DFT results

Calculations on Se5 Te3 W4 [Cm, No. 8] (+0.8% biaxial strain in the (100) plane) with SevenNet-0+D3(BJ) (machine-learned potential) yield a volume of 22.3 Å³ per atom.

Calculations on As1 C1 K1 O1 [R3m, No. 160] with HSE06@PBE yield a calculated smallest direct gap of 3.987 eV.

Calculations on Mg1 Zn1 [P4/mmm, No. 123] with PBEsol yield a volume of 17.2 Å³ per atom.

With PBEsol, we obtain for Hf3 O8 Ti1 [Immm, No. 71] (+3% uniaxial strain along [100]) a hole mass (harmonic mean over directions) of 1.885 m_e and a uniaxial stress, positive in tension of 10.85 GPa.

With PBE, we obtain for La2 Ni1 S6 Zn1 [R3̄, No. 148] a volume of 20.0 Å³ per atom.

Calculations on chair graphane (CH) (+4.5% shear strain between [11-20] and [1-100]) with HSE06@PBE (remark: doubtful: differences from other cells or methods may come from unequal k-meshes, smearings or other settings) yield a calculated band gap of 4.60 eV.

With r2SCAN, we obtain for Fe1 Mn1 Ni6 [P4/mmm, No. 123] a density of states within about 0.2 eV of the Fermi level of 0.469 states/eV per atom, a spin polarisation near the Fermi level of -37.64 % and a largest spin moment on one atom of 3.690 μB.

With PBE, we obtain for Ge1 O4 Sn1 [Pmn2₁, No. 31] (+1% biaxial strain in the (010) plane) a lattice constant a of 3.125 Å, a lattice constant b of 9.229 Å, a lattice constant c of 4.681 Å, a density of 6.282 g/cm³, a mean distance to the nearest neighbour of 1.966 Å and a shortest distance from Ge to its first shell of neighbours of 1.909 Å.

Calculations on La1 Mo1 Sb3 [Pbcm, No. 57] (on the lattice of LaCrSb3) with PBE yield a density of states within about 0.4 eV of the Fermi level of 0.627 states/eV per atom.

Calculations on Hg1 Te8 Zn7 [Pm, No. 6] with r2SCAN yield a hole mass (harmonic mean over directions) of 0.242 m_e.

With r2SCAN, we obtain for Al4PSb3 [Pmm2] a calculated smallest direct gap of 0.974 eV.

With SevenNet-l3i5 (machine-learned potential), we obtain for Ga1 In1 N3 Sc1 [P3m1, No. 156] a shear modulus (Hill average) of 49.69 GPa, a Young's modulus (Hill average) of 136.8 GPa, an elastic constant C11 of 282.1 GPa, an elastic constant C12 of 159.3 GPa, an elastic constant C13 of 113.5 GPa and an elastic constant C33 of 326.3 GPa.